Simulation summary

N on C's site with added H near the interface of nitrided SiO2 on the polar faces of 4H-SiC, 6.4 Å into 4H-SiC from interface 1, Si face (0001) of 4H-SiC against nitrided SiO2
functional: TASK
remark: one site in one model; one charge is only metastable; the passivant doesn't stay bonded at the defect; the same calculation in HSE06 missed its lab check
thermodynamic transition level ε(+1/0) relative to the 4H-SiC valence band maximum: -0.03 eV